First-principles data

AgCu5Sn2 in Pmm2, Li substituting for Ag, 1 in 4
functional: vdW-DF-C09
electronic DOS in a window of about ±0.4 eV centered on the Fermi energy: 0.258 states/eV per atom

Mn3Fe4 in R-3m, Co substituting for Fe (next to 1 Fe and 7 Mn), 6.25% Co
functional: PBEsol
electronic DOS in a window of about ±0.4 eV centered on the Fermi energy: 1.258 states/eV per atom
spin polarization near E_F: 39.06 %
total magnetic moment per cell: 44.64 μB
maximum site-projected spin moment: 1.995 μB

MgAlB4 in Immm, #71, neutral vacant Mg site (Va_Mg), 24-site supercell
functional: revTPSS
electronic DOS in a window of about ±0.4 eV centered on the Fermi energy: 0.198 states/eV per atom

HfTi2N3 in P-3m1, C substituting for N (next to 6 Ti), 1 in 12
functional: PBEsol
electronic DOS in a window of about ±0.4 eV centered on the Fermi energy: 0.345 states/eV per atom

PdS2 in Pbca, #61, Au substituting for Pd (Au_Pd), 1 in every 8 substituted
functional: r²SCAN+D3(BJ)
remark: doubtful
electronic DOS in a window of about ±0.4 eV centered on the Fermi energy: 0.282 states/eV per atom

Zr3C2 in R-3c, #167, neutral C self-interstitial (C_i), 30-site supercell
functional: r²SCAN+rVV10+SOC
electronic DOS in a window of about ±0.4 eV centered on the Fermi energy: 0.475 states/eV per atom

PtRhTe4 in C2/m, #12
functional: r²SCAN+rVV10
electronic DOS in a window of about ±0.4 eV centered on the Fermi energy: 0.275 states/eV per atom

WIr2 in Fd-3m
functional: r2SCAN
electronic DOS in a window of about ±0.4 eV centered on the Fermi energy: 1.098 states/eV per atom

YCI in C2/m, #12
functional: r²SCAN+D3(BJ)
electronic DOS in a window of about ±0.4 eV centered on the Fermi energy: 0.246 states/eV per atom

Li3InGa in R3m, #160, neutral In antisite on the Ga site (In_Ga), 35-site supercell
functional: PBEsol
electronic DOS in a window of about ±0.4 eV centered on the Fermi energy: 0.192 states/eV per atom

NiCo2S4 in I4_1/amd, #141, Ge substituting for Co (Ge_Co), 1 in every 8 substituted
functional: PBE
electronic DOS in a window of about ±0.4 eV centered on the Fermi energy: 0.564 states/eV per atom

Ni3Au3Sn2 in R-3m, #166
functional: r2SCAN
electronic DOS in a window of about ±0.4 eV centered on the Fermi energy: 0.455 states/eV per atom

CaMgHf2P4 in P4/mmm, #123
functional: r2SCAN
remark: doubtful
electronic DOS in a window of about ±0.4 eV centered on the Fermi energy: 0.199 states/eV per atom

Al2Cu in P-3m1, #164
functional: LDA
electronic DOS in a window of about ±0.4 eV centered on the Fermi energy: 0.253 states/eV per atom

V2AlC MAX phase in P63/mmc, Pb substituting for Al, 1 in 8
functional: PBE
electronic DOS in a window of about ±0.4 eV centered on the Fermi energy: 0.613 states/eV per atom

IrCoNiSi6 in Imm2, neutral Co-on-Ir antisite, 36-atom cell
functional: revPBE
electronic DOS in a window of about ±0.4 eV centered on the Fermi energy: 0.260 states/eV per atom